According to PET-OMAD-S (machine-learned potential), zirconium disulfide [#137] has a relative energy vs. the Fm-3m polymorph of -28.62 meV per atom.
According to PBE, NbZrPb2O6 [#160] (remark: doubtful: it includes the strain energy of another functional's geometry) has a relative energy vs. the Fm-3m polymorph of -11.57 meV per atom.
According to r2SCAN, BaSrZr2O6 [Cmmm] (remark: doubtful: it includes the strain energy of another functional's geometry) has a relative energy vs. the Fm-3m polymorph of -6.08 meV per atom.
According to PET-OMat-S (machine-learned potential), tetragonal potassium hexachlorostannate has a relative energy vs. the Fm-3m polymorph of -6.44 meV per atom.
At the AM05 level, TiZrBa2O6 [#225] (started as R3m) (remark: doubtful: it includes the strain energy of another functional's geometry) shows a relative energy vs. the Fm-3m polymorph of 0.01 meV per atom.
According to rVV10, Cu2Te [Imm2] (remark: doubtful: it includes the strain energy of another functional's geometry) has a relative energy vs. the Fm-3m polymorph of -8.55 meV per atom.
According to r2SCAN, sodium sulfide [#194] has a relative energy vs. the Fm-3m polymorph of 94.24 meV per atom.
According to MACE-MPA-0 (machine-learned potential), Pb3Zn [#139] has a relative energy vs. the Fm-3m polymorph of -15.68 meV per atom.
At the PBE level, barium aluminum tantalate [#225] (started as R-3) (remark: doubtful: it includes the strain energy of another functional's geometry) shows a relative energy vs. the Fm-3m polymorph of 0.10 meV per atom.
According to PET-OMAD-S (machine-learned potential), monoclinic potassium hexabromostannate has a relative energy vs. the Fm-3m polymorph of -14.37 meV per atom.